Within r2SCAN, a two-dimensional (2D) nanosheet of PtSe2 (uniaxially strained in-plane by +1%, normal to a shortest lattice vector) is found to have a lowest Γ-point phonon frequency excluding acoustic modes (imaginary reported as negative) of 176.6 cm⁻¹.

NiSc2SnO6 [P-6m2] was studied in CHGNet 0.3.0 (machine-learned potential), where its lowest Γ-point phonon frequency excluding acoustic modes (imaginary reported as negative) equals 66.37 cm⁻¹.

Within SevenNet-l3i5+D3(BJ) (machine-learned potential), ordered Sr0.5Ca0.5SnO3 [P4/mmm] is found to have a lowest Γ-point phonon frequency excluding acoustic modes (imaginary reported as negative) of -206.9 cm⁻¹.

ordered Sn0.5Ge0.5O2 [Cmmm] ((001)-plane biaxial strain: -0.5%) was studied in PET-MAD-S 1.6 (machine-learned potential), where its lowest Γ-point phonon frequency excluding acoustic modes (imaginary reported as negative) equals 134.2 cm⁻¹.